| Crystal | Symmetry | System | Method | Remark | Result |
|---|---|---|---|---|---|
| ordered In2.5Al0.5NAs2 | No. 156 | tin on the arsenic site (Sn_As) (site 1 of 4), 1-in-12 replacement | DFT-PBEsol | - | density of states N(E) averaged over approximately E_F ± 0.4 eV 0.148 states/eV per atom |
| ordered Ga0.75Al0.25As0.25Sb0.75 | No. 25 | silicon on the gallium site (Si_Ga) (next to 4 Sb), 1-in-12 replacement | DFT-HSE06 | - | theoretical maximum gap around the Fermi energy 0.808 eV; theoretical occupied-unoccupied gap 0.000 eV |
| (001) Al8Cr surface | No. 139 | t_film = 7.8 Å | DFT-HSE06 | - | magnetic moment per atom 0.44 Bohr magnetons per atom |
| (110) RhLiNa2H6 surface | No. 225 | t_film = 5.1 Å | DFT-HSE06 | - | distance between the top and bottom atomic planes of the slab 4.660 Å; minimum nearest-neighbour distance 1.607 Å |
| BaHSeBr | No. 36 | - | DFT-HSE06 | - | theoretical VBM–CBM gap 4.15 eV |
| Y2NiGe6 | Pm | Hf substituting for Y (10-fold site), 1 in 8 | DFT-HSE06 | - | ΔE_sub 1.02 eV |
| ordered Hf0.5Zr0.25Ti0.25O2 | No. 111 | neutral oxygen-site vacancy (V_O) (3-fold site), 24-atom host supercell | DFT-PBEsol | - | theoretical maximum gap around the Fermi energy 2.583 eV; theoretical occupied-unoccupied gap 0.264 eV |
| Au4AgSn | C2/m | - | N12 | - | density of states N(E) averaged over approximately E_F ± 0.4 eV 0.273 states/eV per atom |
| AgMgBa | No. 62 | lithium on the magnesium site (Li_Mg), 1-in-8 replacement | WC | doubtful: it includes the strain energy of another functional's geometry | ΔE_sub 0.19 eV |
| MgCN2 | R-3m | Ta substituting for Mg, 1 in 16 | DFT (LDA) | - | theoretical maximum gap around the Fermi energy 2.762 eV; theoretical occupied-unoccupied gap 0.464 eV |
| RbBrF2 | R-3m | Cs substituting for Rb, 25% Cs | DFT-HSE06 | - | length of lattice vector a 4.677 Å; c 18.37 Å; mean dopant-site bond length (CN = 6) 3.041 Å; ΔV_atom/V_atom 3.676 % |
| CdBa2S3 | No. 62 | calcium on the barium site (Ca_Ba) (10-fold site), 1-in-16 replacement | PET-OMat-S (machine-learned potential) | - | ΔE_sub 0.62 eV |
| (110) InPd2Gd surface | No. 225 | t_film = 7.1 Å | DFT-PBEsol | - | γ_surf 1.07 J m⁻² |
| Ti2WMoC3 | P1 | Ta substituting for Mo, 1 in 4 | r2SCAN+SOC | - | density of states N(E) averaged over approximately E_F ± 0.4 eV 0.350 states/eV per atom |
| SnTa4C2As | No. 187 | zirconium on the tantalum site (Zr_Ta) (site 1 of 2), 1-in-16 replacement | DFT-HSE06 | - | ΔE_sub -0.95 eV |
| rhombohedral LaGaO3 | R-3c | Nd substituting for La, 1 in 6 | MACE-MPA-0 (machine-learned potential) | - | ΔE_sub 0.30 eV |
| Mg2Cd2S3Te | R3m | (11-20) surface, 10.5 Å film | DFT-HSE06 | - | theoretical direct band gap 2.369 eV |
| ZnSn3O4 | No. 6 | - | rVV10 | - | electron band mass 0.36 m_e |
| (100) MoCuO4 surface | No. 63 | t_film = 8.4 Å | DFT-PBEsol | doubtful | magnetic moment per atom 0.13 Bohr magnetons per atom |
| SnTeS4 | No. 12 | two-dimensional (2D) nanosheet, 2 monolayers | rVV10 | - | direction-averaged hole mass m_h (harmonic mean) 0.586 m_e |
| (001) CoLaO3 surface | No. 62 | t_film = 5.4 Å | DFT-PBEsol | - | density of states N(E) averaged over approximately E_F ± 0.2 eV 0.484 states/eV per atom |
| ordered ScTe0.5S0.5 | No. 160 | neutral sulfur-on-tellurium antisite (S_Te), 28-atom supercell, elemental reference states | DFT-HSE06 | doubtful: it includes the strain energy of another functional's geometry | energy of formation -0.67 eV |
| (001) GaKH2 surface | No. 63 | t_film = 13.5 Å | DFT (LDA) | doubtful: it includes the strain energy of another functional's geometry | γ_surf 0.70 J m⁻² |
| RuOsK2O6 | No. 166 | - | DFT-r2SCAN | doubtful | ΔE_f -1.40 eV atom⁻¹ |